DFT results

At the PBEsol level, SrAg<sub>2</sub>GeSi (I4mm) shows a minimum optical phonon frequency ω<sub>min</sub> at the Γ point (imaginary modes negative) of 75.58 cm⁻¹.
At the r2SCAN level, Pt7Ni4 (P-1) (remark: doubtful) shows a minimum optical phonon frequency ω<sub>min</sub> at the Γ point (imaginary modes negative) of 67.07 cm⁻¹.
At the PBEsol level, BaRh<sub>2</sub>GeP (I4mm) shows a minimum optical phonon frequency ω<sub>min</sub> at the Γ point (imaginary modes negative) of 82.60 cm⁻¹.
According to PBEsol, the titanium cobalt germanide TiCoGe (P6<sub>3</sub>mc) has a minimum optical phonon frequency ω<sub>min</sub> at the Γ point (imaginary modes negative) of 133.4 cm⁻¹.
According to PET-OMat-S (machine-learned potential), intermetallic CoPt<sub>2</sub>Cu (I4/mmm) has a minimum optical phonon frequency ω<sub>min</sub> at the Γ point (imaginary modes negative) of 99.21 cm⁻¹.
At the PBEsol level, intermetallic Au<sub>3</sub>Ag<sub>2</sub>CuIn<sub>2</sub> (Cm) shows a minimum optical phonon frequency ω<sub>min</sub> at the Γ point (imaginary modes negative) of 28.67 cm⁻¹.
According to SevenNet-0 (machine-learned potential), Ta<sub>4</sub>C<sub>2</sub>SbAs (P-6m2) has a minimum optical phonon frequency ω<sub>min</sub> at the Γ point (imaginary modes negative) of 39.03 cm⁻¹.
According to PET-OMAD-S (machine-learned potential), TiRu5Al4 (P4/mmm) has a minimum optical phonon frequency ω<sub>min</sub> at the Γ point (imaginary modes negative) of 77.33 cm⁻¹.
According to PBEsol, intermetallic Ba<sub>3</sub>LaAg<sub>4</sub> (P4/mmm) has a minimum optical phonon frequency ω<sub>min</sub> at the Γ point (imaginary modes negative) of 26.86 cm⁻¹.
According to PET-OMat-S (machine-learned potential), MoGeO<sub>4</sub> (I4<sub>1</sub>md) has a minimum optical phonon frequency ω<sub>min</sub> at the Γ point (imaginary modes negative) of 159.3 cm⁻¹.
At the PBEsol level, TaVMoC2 (R3m) shows a minimum optical phonon frequency ω<sub>min</sub> at the Γ point (imaginary modes negative) of 113.1 cm⁻¹.
At the PET-OMat-S (machine-learned potential) level, Bi<sub>2</sub>AsTe (R-3m) shows a minimum optical phonon frequency ω<sub>min</sub> at the Γ point (imaginary modes negative) of 45.77 cm⁻¹.
At the PET-MAD-S 1.6 (machine-learned potential) level, the rubidium sodium gold antimonide Rb<sub>3</sub>Na<sub>2</sub>AuSb<sub>2</sub> (R-3m) shows a minimum optical phonon frequency ω<sub>min</sub> at the Γ point (imaginary modes negative) of 45.19 cm⁻¹.
At the PBEsol level, the scandium indium selenide ScInSe<sub>2</sub> (R-3m) shows a minimum optical phonon frequency ω<sub>min</sub> at the Γ point (imaginary modes negative) of 55.25 cm⁻¹.
At the PBEsol level, the lead cadmium sulfide Pb<sub>5</sub>CdS<sub>6</sub> (P-3m1) shows a minimum optical phonon frequency ω<sub>min</sub> at the Γ point (imaginary modes negative) of 30.36 cm⁻¹.
At the PET-OMAD-S (machine-learned potential) level, ZrIrGa2 (Cmcm) shows a minimum optical phonon frequency ω<sub>min</sub> at the Γ point (imaginary modes negative) of 85.16 cm⁻¹.
According to PBEsol, intermetallic ZrPd<sub>2</sub>Cu (I4/mmm) has a minimum optical phonon frequency ω<sub>min</sub> at the Γ point (imaginary modes negative) of 140.5 cm⁻¹.
According to SevenNet-l3i5 (machine-learned potential), the cesium yttrium thallium selenide CsY<sub>2</sub>TlSe<sub>4</sub> (P-6m2) has a minimum optical phonon frequency ω<sub>min</sub> at the Γ point (imaginary modes negative) of 29.64 cm⁻¹.
According to PBEsol, intermetallic Mg<sub>2</sub>CuAl (P4mm) has a minimum optical phonon frequency ω<sub>min</sub> at the Γ point (imaginary modes negative) of 127.6 cm⁻¹.
At the PET-OMAD-S (machine-learned potential) level, intermetallic Zr<sub>5</sub>Ru (P4/mmm) shows a minimum optical phonon frequency ω<sub>min</sub> at the Γ point (imaginary modes negative) of 71.26 cm⁻¹.
At the PBEsol level, intermetallic Ca<sub>2</sub>Ag (I4/mmm) shows a minimum optical phonon frequency ω<sub>min</sub> at the Γ point (imaginary modes negative) of 112.7 cm⁻¹.
According to PBEsol, intermetallic FeCoNi<sub>3</sub> (I4mm) has a minimum optical phonon frequency ω<sub>min</sub> at the Γ point (imaginary modes negative) of 120.9 cm⁻¹.
At the PBEsol level, NbSiC<sub>2</sub> (Pmn2<sub>1</sub>) shows a minimum optical phonon frequency ω<sub>min</sub> at the Γ point (imaginary modes negative) of 124.9 cm⁻¹.
According to PBEsol, intermetallic TaNbNi (Fddd) has a minimum optical phonon frequency ω<sub>min</sub> at the Γ point (imaginary modes negative) of 47.90 cm⁻¹.
According to PBEsol, the zirconium titanium molybdenum carbide ZrTiMo<sub>2</sub>C<sub>4</sub> (C2/m) has a minimum optical phonon frequency ω<sub>min</sub> at the Γ point (imaginary modes negative) of 137.8 cm⁻¹.
According to PBEsol, the calcium rhodium phosphide CaRhP (I4<sub>1</sub>md) has a minimum optical phonon frequency ω<sub>min</sub> at the Γ point (imaginary modes negative) of 94.49 cm⁻¹.
According to EAM (force field), Ti2TaCu6 (P6/mmm) has a minimum optical phonon frequency ω<sub>min</sub> at the Γ point (imaginary modes negative) of -46.87 cm⁻¹.
At the SevenNet-l3i5 (machine-learned potential) level, Y5NiAu4 (P4/mmm) shows a minimum optical phonon frequency ω<sub>min</sub> at the Γ point (imaginary modes negative) of 12.10 cm⁻¹.
At the PBEsol level, InAl<sub>4</sub>As<sub>2</sub>Sb<sub>3</sub> (Cm) shows a minimum optical phonon frequency ω<sub>min</sub> at the Γ point (imaginary modes negative) of 39.91 cm⁻¹.
According to MEAM (force field), intermetallic Pd<sub>8</sub>Al (I4/mmm) has a minimum optical phonon frequency ω<sub>min</sub> at the Γ point (imaginary modes negative) of 96.06 cm⁻¹.
At the PBEsol level, the tin selenide Sn<sub>5</sub>Se<sub>4</sub> (P2<sub>1</sub>/c) shows a minimum optical phonon frequency ω<sub>min</sub> at the Γ point (imaginary modes negative) of 21.45 cm⁻¹.
At the PET-OMAD-S (machine-learned potential) level, Hf<sub>6</sub>CN<sub>2</sub> (P-31m) shows a minimum optical phonon frequency ω<sub>min</sub> at the Γ point (imaginary modes negative) of 111.0 cm⁻¹.